{"formula": "Ga2S2Te", "sg": "I41md", "case": "Ta incorporated on the Ga sublattice (TaGa), on 1 of 16 sublattice sites", "xc": "LDA", "total spin moment ms of the cell [μB]": 2, "maximum local spin moment [μB]": 0.980}
{"formula": "Ta5WAl2C4", "sg": "P-3m1", "case": "neutral Ta-on-Al antisite (TaAl), 48 atoms per supercell, pure elements as reference", "xc": "r²SCAN+SOC", "remark": "doubtful: it includes the strain energy of another functional's geometry", "E_form [eV]": 0.7}
{"formula": "Sc3CoAu2", "sg": "P4/mmm", "case": "Zn substituting for Au, 25% Zn", "xc": "HSE", "remark": "doubtful", "total spin moment ms of the cell [μB]": 1.118}
{"formula": "TaCoSi", "sg": "F-43m", "case": "Mo incorporated on the Ta sublattice (MoTa), on 1 of 8 sublattice sites", "xc": "PET-OMat-S (machine-learned potential)", "substitution energy [eV]": 1.0}